| Formula | Symmetry | Functional | Result |
|---|---|---|---|
| TaMoC | C2/m | r²SCAN | size of the Mo NMR quadrupolar coupling C_Q 1.82 MHz; highest zero-field quadrupole resonance frequency of the Mo nuclei 0.524 MHz; carbon electric field gradient (V_zz) -0.21 ×10²¹ V/m²; quadrupole asymmetry parameter for carbon 0.66 |
| NaGaTeSe | Cc | r2SCAN+rVV10 | size of the Ga NMR quadrupolar coupling C_Q 15.6 MHz; highest zero-field quadrupole resonance frequency of the Ga nuclei 7.92 MHz; tellurium electric field gradient (V_zz) -34.2 ×10²¹ V/m²; quadrupole asymmetry parameter for tellurium 0.90; selenium electric field gradient (V_zz) -22.3 ×10²¹ V/m²; quadrupole asymmetry parameter for selenium 0.81 |
| CsNaPbCl₆ | P312 | r2SCAN+rVV10 | size of the Na NMR quadrupolar coupling C_Q 0.580 MHz; highest zero-field quadrupole resonance frequency of the Na nuclei 0.290 MHz; lead electric field gradient (V_zz) -1.01 ×10²¹ V/m²; quadrupole asymmetry parameter for lead 0.00; chlorine electric field gradient (V_zz) 18.9 ×10²¹ V/m²; quadrupole asymmetry parameter for chlorine 0.11 |
| TaZn₂Ga | P4/mmm | r²SCAN | size of the Zn NMR quadrupolar coupling C_Q 18.9 MHz; highest zero-field quadrupole resonance frequency of the Zn nuclei 5.50 MHz; gallium electric field gradient (V_zz) 10.2 ×10²¹ V/m²; quadrupole asymmetry parameter for gallium 0.00; size of the Ga NMR quadrupolar coupling C_Q 42.2 MHz; highest zero-field quadrupole resonance frequency of the Ga nuclei 21.1 MHz |
| VNiIr₂ | P4/mmm | r²SCAN | size of the Ni NMR quadrupolar coupling C_Q 2.35 MHz; highest zero-field quadrupole resonance frequency of the Ni nuclei 1.18 MHz |
| Nb₃Mo₃AlSn | R3 | r²SCAN | size of the Mo NMR quadrupolar coupling C_Q 5.17 MHz; highest zero-field quadrupole resonance frequency of the Mo nuclei 1.46 MHz; aluminum electric field gradient (V_zz) 0.01 ×10²¹ V/m²; tin electric field gradient (V_zz) 0.68 ×10²¹ V/m²; quadrupole asymmetry parameter for tin 0.00 |
| Hf3CoNi2 | P4/mmm | r²SCAN | size of the Ni NMR quadrupolar coupling C_Q 2.77 MHz; highest zero-field quadrupole resonance frequency of the Ni nuclei 1.38 MHz |
| CsRbSiTeSe₂ | C2/m | r2SCAN+rVV10 | size of the Rb NMR quadrupolar coupling C_Q 10.2 MHz; highest zero-field quadrupole resonance frequency of the Rb nuclei 5.31 MHz; silicon electric field gradient (V_zz) -3.03 ×10²¹ V/m²; quadrupole asymmetry parameter for silicon 0.73; tellurium electric field gradient (V_zz) 54.1 ×10²¹ V/m²; quadrupole asymmetry parameter for tellurium 0.11 |